Calculated properties

Task: estimate the HSE result for the point defect v_{S}^0 in BaPt2S3 in No. 92 (S-rich growth conditions).
Answer: defect formation enthalpy ΔH_f 2.78 eV

Task: estimate the r2SCAN+rVV10 result for the point defect v_{Se}^0 in Cs2Pb2Se3 in No. 15 (Se-rich growth conditions).
Answer: defect formation enthalpy ΔH_f 2.51 eV

Task: estimate the r²SCAN result for the point defect v_{S}^0 in ordered Sr0.5Ca0.5S in No. 123 (S-rich growth conditions).
Answer: defect formation enthalpy ΔH_f 5.30 eV

Task: estimate the r²SCAN result for the point defect v_{Cd}^0 in CsCd4As3 in No. 123 (Cd-rich growth conditions).
Answer: defect formation enthalpy ΔH_f 1.29 eV

Task: estimate the HSE result for the point defect v_{O}^0 in rutile germania in No. 136 (O-rich growth conditions).
Answer: defect formation enthalpy ΔH_f 4.93 eV

Task: estimate the r²SCAN result for a neutral O vacancy in ScMoO4 in C2/m (O-rich).
Answer: defect formation enthalpy ΔH_f 4.62 eV

Q: What does r²SCAN give for a neutral Zn vacancy in CdZnSe2 in P-4m2 (Zn-rich)?
A: The defect formation enthalpy ΔH_f is 3.76 eV.

Task: estimate the r²SCAN result for a neutral In vacancy in Heusler Au2ZrIn in Fm-3m (In-rich).
Answer: defect formation enthalpy ΔH_f 0.73 eV

Task: estimate the r²SCAN result for the point defect v_{Gd}^0 in BaGd2Te4 in No. 62 (Gd-rich growth conditions).
Answer: defect formation enthalpy ΔH_f 6.51 eV

Q: What does r2SCAN+rVV10 give for the point defect v_{O}^0 in BaBi2O4 in No. 12 (O-rich growth conditions)?
A: The defect formation enthalpy ΔH_f is 3.64 eV.

Q: What does r²SCAN give for the point defect v_{Ti}^0 in TiCuGe in No. 62 (Ti-rich growth conditions)?
A: The defect formation enthalpy ΔH_f is 2.23 eV.

Task: estimate the r²SCAN result for a neutral Mg vacancy in chalcopyrite MgSiAs2 in I-42d (Mg-rich).
Answer: defect formation enthalpy ΔH_f 3.64 eV

Q: What does r²SCAN give for a neutral O vacancy in PbAl2O4 in Ama2 (O-rich)?
A: The defect formation enthalpy ΔH_f is 6.06 eV.

Q: What does r2SCAN+U give for the point defect Va_{Ti}^0 in Ti2VO4 in No. 95 (Ti-rich growth conditions)?
A: The defect formation enthalpy ΔH_f is 1.85 eV.

Task: estimate the r²SCAN result for the point defect v_{O}^0 in Y2FeCrO6 in No. 14 (O-rich growth conditions).
Answer: defect formation enthalpy ΔH_f 5.06 eV

Task: estimate the r2SCAN+U result for a neutral O vacancy in MnSiO3 in P21/c (O-rich).
Answer: defect formation enthalpy ΔH_f 5.78 eV

Q: What does r²SCAN give for a neutral Ga vacancy in GaAl2As3 in Cc (Ga-rich)?
A: The defect formation enthalpy ΔH_f is 4.16 eV.

Task: estimate the r²SCAN result for the point defect v_{Ga}^0 in LuPdGa in No. 62 (Ga-rich growth conditions).
Answer: defect formation enthalpy ΔH_f 2.06 eV

Q: What does r²SCAN give for the point defect v_{O}^0 in Y2BiO2 in No. 139 (O-rich growth conditions)?
A: The defect formation enthalpy ΔH_f is 6.40 eV.

Task: estimate the r2SCAN+rVV10 result for the point defect v_{W}^0 in TaWTe4 in No. 31 (W-rich growth conditions).
Answer: defect formation enthalpy ΔH_f 1.62 eV

Q: What does r²SCAN give for the point defect v_{O}^0 in Bi3InO6 in No. 148 (O-rich growth conditions)?
A: The defect formation enthalpy ΔH_f is 3.48 eV.

Task: estimate the r2SCAN+U result for the point defect v_{Mn}^0 in Na3MnO4 in No. 31 (Mn-rich growth conditions).
Answer: defect formation enthalpy ΔH_f 8.50 eV

Q: What does r²SCAN give for the point defect v_{Cu}^0 in wurtzite-stannite Cu2MgSiSe4 (Cu-rich growth conditions)?
A: The defect formation enthalpy ΔH_f is 0.18 eV.

Task: estimate the r²SCAN result for the point defect v_{O}^0 in HgCd2O3 in No. 166 (O-rich growth conditions).
Answer: defect formation enthalpy ΔH_f 1.51 eV

Task: estimate the r2SCAN+U result for the point defect v_{O}^0 in Co3Fe4(PO4)6 in No. 2 (O-rich growth conditions).
Answer: defect formation enthalpy ΔH_f 3.75 eV

Task: estimate the HSE06+D3 result for the point defect v_{Se}^0 in InSb3Se6 in No. 11 (Se-rich growth conditions).
Answer: defect formation enthalpy ΔH_f 1.64 eV

Task: estimate the r²SCAN result for the point defect v_{N}^0 in BaHf4N6 in No. 12 (N-rich growth conditions).
Answer: defect formation enthalpy ΔH_f 2.56 eV

Q: What does r²SCAN give for the point defect v_{Ag}^0 in AgZn2GaSe4 in No. 121 (Ag-rich growth conditions)?
A: The defect formation enthalpy ΔH_f is 0.93 eV.

Q: What does r²SCAN give for the point defect v_{S}^0 in CaMgS2 in No. 166 (S-rich growth conditions)?
A: The defect formation enthalpy ΔH_f is 5.11 eV.

Q: What does r²SCAN give for the point defect v_{Sb}^0 in Pt3Sn2Sb4 in No. 6 (Sb-rich growth conditions)?
A: The defect formation enthalpy ΔH_f is 2.17 eV.

Q: What does HSE06+D3 give for a neutral S vacancy in BiGaS3 in Ama2 (S-rich)?
A: The defect formation enthalpy ΔH_f is 2.21 eV.

Q: What does r²SCAN give for a neutral C vacancy in V2GeC in P63/mmc (C-rich)?
A: The defect formation enthalpy ΔH_f is 2.11 eV.